Formula	Case	Theory	Remark	Result
hydroxylated monoclinic HfO2(-111), with 2.3 terminal OH and 2.3 bridging OH per nm²	band of the Si-O stretch of O bonded to three Hf and Si (mixed with the bend of OH bonded to two Hf; 2 modes per cell) at the reacting site after the step O-H* + Si2Cl6 → O-Si(SiCl3)Cl2* + HCl (SiCl3 = trichlorosilyl), 1.3 nm² cell	rev-vdW-DF2	such values missed their lab check in r2SCAN+rVV10; the product may have lower forms	intensity-weighted centroid of the harmonic frequencies 658 cm⁻¹
(101) surface of α-cristobalite SiO<sub>2</sub> with 4.9 Q³ silanols/nm²	band of the twist of CH2 bonded to C and O (mixed with the rock of CH3 bonded to C; 3 modes per cell) at the reacting site after the step O-H* + Hf(OEt)4 → O-Hf(OEt)3* + EtOH, 1.6 nm² cell	rev-vdW-DF2	such values missed their lab check in r2SCAN+rVV10; the product may have lower forms	intensity-weighted centroid of the harmonic frequencies 1259 cm⁻¹
amorphous Si3N4 with 4.3 NH2 and 4.3 NH per nm²	band of the antisymmetric N-H stretch of weakly hydrogen-bonded NH2 bonded to Si (mixed with the symmetric N-H stretch of hydrogen-bonded NH2 bonded to Si; one mode per cell) at the reacting site before the step N-H* + HfCl4 → N-HfCl3* + HCl, 1.2 nm² cell	rev-vdW-DF2	such values missed their lab check in r2SCAN+rVV10; one small patch, and a learned potential made the glass	harmonic frequency 3408 cm⁻¹
clean Mo(110) surface	band of the twist of NH2 bonded to two Mo (mixed with the wag of NH2 bonded to two Mo; the higher in wavenumber of 2 such; one mode per cell) at the reacting site after the step N2H4 → NH2* + NH2* (N2H4 dissociates at its N-N bond), 1.1 nm² cell	PBEsol	such values missed their lab check in r2SCAN+rVV10; the product may have lower forms	harmonic frequency 664 cm⁻¹